Calculated properties

ZnGaON (space group P3m1), temperature: 300, grain: 20 by Boltzmann equation in r²SCAN => average lattice thermal conductivity at 300 K from the Boltzmann transport equation with r2SCAN 72.10 W m⁻¹ K⁻¹, lowest principal lattice thermal conductivity at 300 K from the phonon Boltzmann equation with r2SCAN force constants 63.13 W m⁻¹ K⁻¹, ratio of largest to smallest principal lattice thermal conductivity at 300 K from the phonon Boltzmann equation at the r²SCAN level 1.21, r2SCAN BTE mode-averaged phonon linewidth normalized by frequency at 300 K 0.74 %, coherence fraction κ$_{C}$/(κ$_{P}$ + κ$_{C}$) at 300 K from r2SCAN BTE calculations 0.08 %, r²SCAN κ$_{l}$,avg at T = 300 K and grain size d = 20 nm 10.9 W m⁻¹ K⁻¹
lithium magnesium silicide Li$_{11}$MgSi$_{4}$ (space group P$\bar{4}$3m) by DFT (r2SCAN) => lowest plasma energy ħω_p over all polarisations 4.99 eV, second-highest principal plasma energy divided by the highest 1, flat-surface solar absorptance 40 %, daylight transmittance at a film thickness of 10 nm 90 %, LSPR quality factor −ε′/ε″ (λ = 633 nm) 0.00, R at 633 nm 6 %
magnesium zirconium antimonide MgZrSb (space group I4/mmm) by DFT (r2SCAN) => ΔE$_{f}$ -0.6 eV/atom
Zr-Ni-Cu-Sn compound Zr$_{3}$Ni$_{2}$CuSn$_{3}$ (space group P3m1), (01$\bar{1}$2)-oriented surface, NM calculation by DFT (r2SCAN) => surface energy per unit area 1.8 J/m2
AgI-IV by HSE06 with spin-orbit coupling => difference between the direct and fundamental band gaps (HSE06+SOC) 0.00 eV, HSE06 band gap reduction due to spin-orbit coupling 0.32 eV
gallium telluride Ga$_{2}$Te$_{5}$ (space group I4/m) by r²SCAN+rVV10 => shear modulus of elasticity 21 GPa, modulus of elasticity in tension 49 GPa
zinc platinum oxide ZnPt$_{2}$O$_{5}$ (space group Pnma), temperature: 300 by DFT (r2SCAN) => maximum directional lattice thermal conductivity at 300 K from the Boltzmann transport equation with r2SCAN 59.11 W m⁻¹ K⁻¹, average lattice thermal conductivity κ$_{L}$ at 300 K without isotope scattering (Boltzmann transport equation, r2SCAN) 26.78 W m⁻¹ K⁻¹, τ$_{4ph}$⁻¹/τ$_{tot}$⁻¹ for heat-carrying modes (r2SCAN-BTE, T = 300 K) 9.4 %, phonon MFP at 50% of cumulative κ$_{L}$ at 300 K from the Boltzmann transport equation with r2SCAN 81.9 nm, κ$_{lat}$ along the a axis at 300 K from the phonon Boltzmann equation in r2SCAN 14.40 W m⁻¹ K⁻¹, κ$_{L}$ along b at 300 K (r2SCAN, phonon BTE) 59.11 W m⁻¹ K⁻¹
Ti3InN (space group Cmcm) by DFT (r2SCAN) => calculated density 6.03 g/cc, energy above the convex hull of competing phases -4 meV atom⁻¹, cohesive energy 5.25 eV/atom, total DOS at the Fermi energy 0.66 per eV per atom; vs observed: Ti3InN (cubic, Pm-3m): density = 6.15 g/cm³ (X-ray density)
LiAlSi7As2 (space group P63mc), temperature: 300 by Boltzmann equation in the hybrid HSE06 => average frequency-normalised phonon broadening at 300 K at the HSE06 level 0.6 %, relative weight of the Wigner coherence term in κ$_{lat}$ at 300 K (BTE with the HSE06 hybrid functional) 0.59 %
Be10O7N2 (space group R3m) by DD-RSH-CAM => calculated E$_{g}$ 7.0 eV
Hf$_{3}$C$_{2}$N (space group P$\bar{3}$m1) by the Boltzmann equation for a metal (r²SCAN, scaled by Ziman's formula, with PBEsol's spin-orbit correction) => Ziman resistivity ρ$_{e}$-ph at T = 77 K (r²SCAN plus SOC correction, if any) 1.24 uOhm cm
CaBe2N2 (space group I4/mcm) by DFT (r2SCAN) => ΔE$_{f}$ -1.3 eV/atom
Ag2Cd2Ga2Te3Se3 (space group C2) by r²SCAN with the gap of HSE06, with independent particles => imaginary part of the film's refractive index at 248 nm 1.60, film refractive index at 248 nm 2.75
scandium nitride Sc$_{8}$N$_{7}$ (space group Fm$\bar{3}$m) by phonons alone in r²SCAN, at 300 K => mean free path of conduction electrons at 300 K with the r2SCAN meta-GGA 14.5 nm
BeGeB2N4 (space group I-42m) by DFT (r2SCAN) => ΔE$_{f}$ -0.9 eV/atom
LiAl$_{3}$O$_{4}$(OH)$_{2}$ (space group R3m) by DFT (r2SCAN) => calculated E$_{g}$ 6.8 eV
PdZnAs (space group F-43m) by DFT (r2SCAN) => total magnetic moment per atom 0.0 μ_B/atom
cobalt germanide CoGe (space group Pnma) by DFT (r2SCAN) => total magnetic moment per atom 0.0 μ_B/atom
uranium molybdenum carbide U$_{2}$Mo$_{2}$C$_{3}$ (space group C2/m) by DFT (PBEsol) => total magnetic moment per atom 0.0 μ_B/atom
YScTe$_{2}$Se$_{2}$ (space group C2/c), temperature: 600, bands: hse06, carriers: electrons, doping: 19 by r²SCAN's bands fitted to HSE06's (with spin-orbit coupling) => HSE06+SOC band gap of the bands used 1.11 eV
magnesium hafnium boride MgHf$_{3}$B$_{8}$ (space group P6/mmm), (0001)-oriented surface by DFT (r2SCAN) => surface energy per unit area 1.7 J/m2
Zr$_{2}$Rh$_{2}$GeTe(1 0 0) (space group P$\bar{4}$m2) by DFT (PBEsol) (remark: may be polar) => surface energy per unit area 1.7 J/m2
MoB2S4 (space group P-6m2) by HSE06, on the structure from r²SCAN+rVV10 => optical dielectric constant ε$_{∞}$ calculated with HSE06 8.08
rutile SnO2 (space group P42/mnm), temperature: 300 by DFT (r2SCAN) => lattice thermal conductivity along [001] at 300 K obtained by solving the BTE with r2SCAN force constants 59.92 W m⁻¹ K⁻¹; vs observed: thermal conductivity = 51.4 W/(m K) (tetragonal, single crystal, along c, 298 K, laser flash)